r²SCAN+D4 run on trigonal ZnMgS₂ in P3m1, under biaxial strain of -1.2% in the (0001) plane finished: calculated smallest direct gap = 3.120 eV